Calculated properties

Compound; Case; Functional; Remark; Result
hydrogen interstitial near the heterointerface of an amorphous La2O3 film on amorphous SiO2; 2.8 Å deep in amorphous La2O3 measured from interface 1, +1 state with 1 La and 1 O neighbours, -1 state with 4 La neighbours, EF = E_VBM of a-La2O3, relative to free H2 molecules; HISS; "one site in one model; the H stays a proton, with its electrons on the stack's own atoms; not checked against measurements"; formation energy (charge 0) 0.94 eV
amorphous InGaZnO4 generated with a cooling rate of 3 K/ps; "Ga atom (with a share of the trapped electrons; neighbours O at 1.91, 1.93 and 1.97 Å; nearest metal Zn at 2.42 Å; 3.77 Å from the defect) at interstitial H (charge -1; as a hydroxyl; nearest metals Zn at 2.5 Å, In at 2.6 Å, In at 2.7 Å, In at 2.7 Å and In at 2.7 Å)"; DFT (r2SCAN); "a learned potential made the glass; metals trap two of the electrons, and in HSE06 such forms are almost never as stable as charge +1; includes a lasting rearrangement of the glass"; gain of s electrons in the atom's sphere (relative to the same atom without the defect) 0.13